DFT results

PBE predicts that WGe₂SiO₈ (Immm) has a volume of 9.9 Å³/atom.